Simulation summary

When the bond scission of adsorbed MoOCl that gives MoCl* and O* on molybdenum (321) is calculated with rev-vdW-DF2 (remark: this method puts whole depositions too far uphill), the reaction energy for separately adsorbed reactants and products is -0.17 eV.

We ran rev-vdW-DF2//r2SCAN+rVV10 on the reaction Cl* + SiMe3(NMe2) → NMe2* + SiMe3Cl (SiMe3(NMe2) = (dimethylamino)trimethylsilane) on Cl-terminated Si(100)-(2×1), one Cl per surface dimer atom (1.18 nm² cell) (remark: not checked against measurements) and found that its reaction energy from the separated reactants to the adsorbed products is -0.52 eV, its ΔE, separated reactants → separated products is -0.27 eV and its desorption energy of the gaseous by-product is 0.25 eV.

We ran PBE0-D3(BJ) on r2SCAN+rVV10 geometries on the reaction Ta-N + H2O → Ta-OH + H-N of one molecule with one Ta-N bond in amorphous Ta₃N₅ network (mean over 3 typical bonds) (remark: the same calculation in r2SCAN+rVV10 missed its lab check on reaction energies; a learned potential made the glass; the search is unsure in glasses with a metal; many such bonds gave no path; at some sites the attacked bond doesn't fully break) and found that its reaction energy relative to the gas-phase molecule and the pristine glass (negative = exothermic) is -0.78 eV.

When the reaction cyclo[CH(SiI)CHCHCHCH]* → (Cp)* + SiI* on Sc/Si-terminated ScSi(010) (axes c < a < b) is calculated with optB88-vdW//rev-vdW-DF2 (remark: not checked against measurements; the program warned about an electronic state), the reaction energy for separately adsorbed reactants and products is -2.11 eV.

We ran rev-vdW-DF2 on NCH₂CHN* dissociation to CH₂CHN* + N* on the NiAl(110) surface exposing both Al and Ni (remark: not checked against measurements) and found that its reaction energy for separately adsorbed reactants and products is 0.20 eV.

When the reaction C4H10O3P* + H* → BuPO3H2 at a full inhibitor layer of butylphosphonic acid (bound by BuPO3H2 + OH* → PC4H10O3* + H2O; 3.3 per nm²) on amorphous HfO2 with 6.7 OH per nm² (1.19 nm² cell) is calculated with optB88-vdW//r2SCAN+rVV10 (remark: r2SCAN+rVV10 missed its lab check on layers' densities and losses; one patch of a glass that a learned potential made; other bonds change too), the ΔE_rxn to the adsorbed products is 0.68 eV, the reaction energy ΔE, products fully separated is 3.91 eV and the desorption energy of the gaseous by-product is 3.23 eV.

When the reaction O-SiH2(NEt2)* + NH2 → O-SiH2(NEtCHMe)* + NH3 (hydrogen abstraction by a radical; following O-H* + SiH2(NEt2)2 → O-SiH2(NEt2)* + HNEt2; the grafted Si is bonded to one O of the surface) on α-cristobalite SiO2(101) with 4.9 single silanols per nm² (1.63 nm² cell) is calculated with RPBE//r2SCAN+rVV10 (remark: not checked against measurements), the E(separated products) − E(separated reactants) is -0.73 eV, the energy of the adsorbed products relative to the separated reactants, prior to desorption is -0.71 eV and the desorption energy of the gas-phase product is -0.02 eV.

We ran rev-vdW-DF2 on the bond scission of adsorbed HCOOH that gives COOH* and H* on cobalt (0001) (remark: not checked against measurements) and found that its reaction energy for separately adsorbed reactants and products is -0.44 eV.

We ran optB88-vdW//rev-vdW-DF2 on the surface reaction Ir(CH₂CHCHCH₂)(ads) + O(ads) → Ir(CH₂CHCCH₂)(ads) + OH(ads) on Ir(111) (remark: this method puts whole depositions too far uphill) and found that its reaction energy for separately adsorbed reactants and products is 0.49 eV.

We ran rev-vdW-DF2 on the Langmuir–Hinshelwood step H₂* + O* → OH* + H* on Al-terminated RuAl(100) (remark: not checked against measurements) and found that its reaction energy for separately adsorbed reactants and products is -0.41 eV.

We ran rev-vdW-DF2 on the reaction Rh(PF3)2* + AlH3Cl* → RhH(PF3)2* + AlH2Cl* on Al/Rh-terminated RhAl(110) (remark: this method puts whole depositions too far uphill) and found that its reaction energy for separately adsorbed reactants and products is -0.22 eV.

We ran rev-vdW-DF2 on the reaction Cu(cyclo[CCH2CH2CHCHCH2CH2CH])* → Cu* + cyclo[CCH2CH2CHCHCH2CH2CH]* on Al-terminated θ-CuAl2(001) (remark: this method puts whole depositions too far uphill; the surface itself rearranges) and found that its reaction energy for separately adsorbed reactants and products is -0.02 eV.

When the reaction O-H* + O-AlEt2* → (O)2AlEt* + C2H6 (later ligand exchange; following O-H* + AlEt3 → O-AlEt2* + C2H6; the grafted Al is bonded to one O and one OH of the surface) on hydroxylated α-Al₂O₃(0001) surface (15.3 bridging OH nm⁻²) (1.37 nm² cell) is calculated with RPBE//r2SCAN+rVV10 (remark: not checked against measurements), the E_rxn to fully separated products is -1.76 eV, the surface reaction energy excluding product desorption is -1.57 eV and the desorption energy of the gaseous product is -0.19 eV.

We ran optB88-vdW//rev-vdW-DF2 on SiCl₃* → SiCl₂* + Cl* on the Si-terminated tetragonal MoSi₂(112) surface (remark: not checked against measurements) and found that its reaction energy for separately adsorbed reactants and products is -0.26 eV.

We ran r2SCAN+rVV10 on the reaction [C5H7O2]* + MoOF4 → F* + [C5H7O2]MoOF3 at a full inhibitor layer of acetylacetone (enol) (bound by Hacac + NH2* → C5H7O2* + NH3; 3.4 per nm²), less one molecule per cell, on a-Si₃N₄ with 4.3 NH₂/nm² and 4.3 NH/nm² (1.16 nm² cell) (remark: not checked against measurements; its edge-sharing tetrahedra may be unusually reactive; one patch of a glass that a learned potential made; the slab has a lower form) and found that its reaction energy from the separated reactants to the adsorbed products is -0.52 eV and its ΔE, separated reactants → separated products is -0.74 eV.

We ran RPBE//rev-vdW-DF2 on the bond scission of adsorbed BHCl that gives BH* and Cl* on rhodium (111) (remark: not checked against measurements) and found that its reaction energy for separately adsorbed reactants and products is -0.69 eV.

We ran RPBE//rev-vdW-DF2 on SiH₃CH₂CHCH₂(ads) → CH₂CHCH₂(ads) + SiH₃(ads) on mixed-terminated (Ni/Si) NiSi(111) (remark: not checked against measurements) and found that its reaction energy for separately adsorbed reactants and products is -0.92 eV.

We ran optB88-vdW//rev-vdW-DF2 on Ta(NH₃)F₄* → Ta(NH₂)F₄* + H* on the N-terminated ε-TaN(101̄1) surface (remark: this method puts whole depositions too far uphill) and found that its reaction energy for separately adsorbed reactants and products is -1.09 eV.

When the etch step *TaCl4 + *Cl → TaCl5(g) (the Ta is an adatom, and takes Cl from the terrace) on Ta(110) + 3.3 Cl nm⁻² (terrace) (1.23 nm² cell) is calculated with rev-vdW-DF2//r2SCAN+rVV10 (remark: not checked against measurements), the ΔE to the separated products is 5.16 eV.

We ran RPBE//r2SCAN+rVV10 on the reaction O-H* + O-AlEt2* → (O)2AlEt* + C2H6 (later ligand exchange; following O-H* + AlEt3 → O-AlEt2* + C2H6; the grafted Al is bonded to one O and one OH of the surface) on amorphous InGaZnO4 with 6.9 OH per nm² (1.16 nm² cell) (remark: not checked against measurements; one patch of a glass that a learned potential made; other bonds change too) and found that its E_rxn to fully separated products is 0.58 eV.

We ran optB88-vdW//rev-vdW-DF2 on the dissociation of Mo(OH)Cl* into MoCl* and OH* on Mo/N-terminated β-Mo₂N(001) (remark: this method puts whole depositions too far uphill) and found that its reaction energy for separately adsorbed reactants and products is 0.78 eV.

When the reaction Si-O + H2O → Si-OH + H-O of one molecule with one Si-O bond in amorphous CaMgSi2O6 (at one 1.62 Å bond picked as typical, with the attacked Si bonded to 4 O, and the leaving O to 1 Si and 2 Ca at angles of 94° and 108° to the bond) is calculated with r2SCAN+rVV10 (remark: this method missed its lab check on reaction energies; a learned potential made the glass; other bonds change too; the search is unsure in glasses with a metal), the reaction energy relative to the gas-phase molecule and the pristine glass (negative = exothermic) is -0.19 eV.

When the reaction RuO(chd)* → Ru(chd)* + O* on Ru(10-11) (chd: 1,3-cyclohexadiene) is calculated with r2SCAN+rVV10//rev-vdW-DF2 (remark: this method puts whole depositions too far uphill), the reaction energy for separately adsorbed reactants and products is -0.29 eV.

When the reaction Ni(CH2CHCH2)(Cp)* → Ni(CH2CHCH2)* + (Cp)* on Ni-terminated δ-Ni2Si(100) (axes b < a < c) is calculated with r2SCAN+rVV10//rev-vdW-DF2 (remark: this method puts whole depositions too far uphill), the reaction energy for separately adsorbed reactants and products is -0.08 eV.

When the reaction Co(CH3N(CH3)CH2CHN(CH3)CH3)* → Co* + CH3N(CH3)CH2CHN(CH3)CH3* on Al/Co-terminated CoAl(110) is calculated with r2SCAN+rVV10//rev-vdW-DF2 (remark: this method puts whole depositions too far uphill; the energy of spin polarization is rev-vdW-DF2's; the program warned about an electronic state; the slab's lower magnetic state isn't used), the reaction energy for separately adsorbed reactants and products is 0.28 eV.

We ran HSE06-D3(BJ)//r2SCAN+rVV10 on the etch step (*Ge)(*Si)GeCl2 + Cl2(g) → (*Ge)GeCl3 + *SiCl (Cl2 breaking the Ge-Si back bond; once the site has reacted with 1 Cl2) on Si0.5Ge0.5(100)-(2×1), with one Cl on each dimer atom (at the Ge that starts bonded to Cl at 2.18, Cl at 2.27, Si at 2.44 and Ge at 2.52 Å, whose 2.44 Å bond breaks, 1.22 nm² cell) (remark: not checked against measurements; includes the strain of a crowded layer; one random arrangement of the alloy) and found that its relative energy of the product (separated reactants = 0) is -2.37 eV.

We ran rev-vdW-DF2 on H₂(a) → 2 H(a), IrAl(110), Al/Ir termination (remark: not checked against measurements) and found that its reaction energy for separately adsorbed reactants and products is -1.20 eV.

We ran RPBE//rev-vdW-DF2 on the surface reaction SiI₃CH₃* → CH₃* + SiI₃* on the Si termination of TiSi(210) indexed with b < c < a (remark: not checked against measurements; an adsorbate has partly split) and found that its reaction energy for separately adsorbed reactants and products is 0.25 eV.

We ran r2SCAN+rVV10 on the reaction Si-O + H2O → Si-OH + H-O of one molecule with one Si-O bond in borosilicate glass with four B to 15 Si (modelled as Si30B8O72) (lowest found in a search over such bonds) (remark: this method missed its lab check on reaction energies; the glass is a bond-switching model) and found that its reaction energy relative to the gas-phase molecule and the pristine glass (negative = exothermic) is -0.83 eV.

When the dissociation of SiI₂OC(CH₃)(CHC(CH₃)(O))* into acac* and SiI₂* on Si-terminated IrSi(011) (b < a < c setting) (acac: acetylacetonate) is calculated with r2SCAN+rVV10//rev-vdW-DF2 (remark: not checked against measurements), the reaction energy for separately adsorbed reactants and products is -0.10 eV.

When the reaction Si(CH3)2* → SiCH3* + CH3* on Ni(111) is calculated with r2SCAN+rVV10//rev-vdW-DF2 (remark: not checked against measurements), the reaction energy for separately adsorbed reactants and products is -0.16 eV.

When *CH₃C(CH)O → *CH₂C(CH)O + *H on NiSi₂(111) (Si-terminated) is calculated with RPBE//rev-vdW-DF2 (remark: not checked against measurements), the reaction energy for separately adsorbed reactants and products is 0.91 eV.